Simulation summary

| Crystal | Symmetry | System | Functional | Remark | Total energy relative to the ferromagnetically initialized calculation [meV per Mn atom] |
|---|---|---|---|---|---|
| Pt3MnLa2As4 | P-4m2 | spins alternating (001) planes | hybrid DFT (HSE06) | doubtful: it includes the strain energy of another functional's geometry | 9.21 |
| Sc4Mn4PbSi3 | I4mm | spins alternating (101) planes | optB88-vdW | doubtful: it includes the strain energy of another functional's geometry | -5.66 |
| BiPd12Mn2Sb | I4/mmm | spins alternating (101) planes | MS0 | doubtful: it includes the strain energy of another functional's geometry | 45.72 |
| MnS6F2 | C2/m | spins alternating (110) planes | PBEsol+U+SOC | doubtful: it includes the strain energy of another functional's geometry | -4.52 |
| LaMnSiN | P4/nmm | no spin | RPA@PBEsol | doubtful: it includes the strain energy of another functional's geometry | 106.1 |
| Ca3Mn2N4 | C2/m | no spin | WC | doubtful: it includes the strain energy of another functional's geometry | 8.46 |
| AlPd3Mn2 | P4mm | no spin | WC | doubtful: it includes the strain energy of another functional's geometry | 618.8 |